First-principles data

## Fe2GeO5 (Cmcm)
SevenNet-l3i5 (machine-learned potential) results
shear modulus (Hill average): 65.82 GPa
Young's modulus (Hill average): 173.6 GPa
Poisson's ratio (Hill average): 0.319
longitudinal speed of sound in a polycrystal: 7.207 km/s
transverse speed of sound in a polycrystal: 3.718 km/s
elastic Debye temperature: 548.7 K

## La$_2$Pd$_3$Zn$_4$Al (P-4m2, No. 115), neutral He interstitial, 30-atom supercell
r2SCAN results
density of states within about 0.4 eV of the Fermi level: 0.490 states/eV per atom